First-principles data

Within AM05, Nb substituting for Zr (site 2 of 2) in Zr3SiO8 [Cmmm] (1 in 6) (remark: doubtful: it includes the strain energy of another functional's geometry) is found to have a substitutional energy of 2.6 eV. The (001) face of KNaTe [Pnma, No. 62] (18.7 Å thick layer) was studied in HSE06@PBE, where its calculated min. direct gap equals 2.514 eV. A 2D sheet of BiSbTe3 [P2/m, No. 10] (layer number N = 1) was studied in PBEsol+D3, where its calculated energy gap equals 0.9 eV. Within DFT (r2SCAN), the (100) surface of ZrLi [P4/nmm] (6.0 Å film) is found to have a WF of 3.1 eV. Within PET-OMat-S (machine-learned potential), K4HgPAs [Cm, No. 8] is found to have a cell volume per atom of 38 Å^3/atom. The (001) surface of MnAl12 [Im-3] (3.7 Å film) was studied in DFT-PBEsol, where its surface energy equals 1.3 J/m2. Within LAK, a neutral silicon-site vacancy (V_Si) (next to 6 Hf and 2 Si) in C49 HfSi2 (in the hafnium-rich limit, using a cell of 30 atoms) (remark: doubtful: it includes the strain energy of another functional's geometry) is found to have a ΔEf of -0.5 eV. TaIn [Pm-3m, No. 221] was studied in PW91, where its cell volume per atom equals 20 Å^3/atom. Within DFT-PBE, the (100) face of MoP2 [C2/m, No. 12] (14.7 Å thick layer) is found to have a DOS near EF (about ±0.2 eV) of 0.334 states/eV per atom. Within DFT-PBE, MgZrO3 [R-3, No. 148] (remark: doubtful) is found to have a calculated energy gap of 4.6 eV. The (11-20) face of ordered In0.5Al0.5N [P3m1, No. 156] (6.6 Å thick layer) was studied in HSE06@PBE, where its EA equals 4.0 eV. ordered YTa0.5Nb0.5O4 [C2, No. 5] was studied in DFT (r2SCAN), where its ⟨ε∞⟩ equals 4.385 and its orientationally averaged refractive index in the long-wavelength limit equals 2.094.